DFT results

| crystal | functional | result |
|---|---|---|
| Sn(100) on MoSi2(101) (molybdenum disilicide structure) | r²SCAN+rVV10 | reversible work per unit area to separate the interface into two free surfaces 1.76 J/m²; adhesion energy Wad (capped at twice the metal's surface energy) 1.19 J/m²; contact angle θ 0 °; metal–substrate distance 2.25 Å |
| I-42d CuAlTe2(110) on I-42d CdSnP2(110) | r²SCAN+rVV10 | reversible work per unit area to separate the interface into two free surfaces 1.40 J/m²; smallest atom-to-atom distance between the two slabs 2.22 Å; interface dipole potential step -0.06 eV |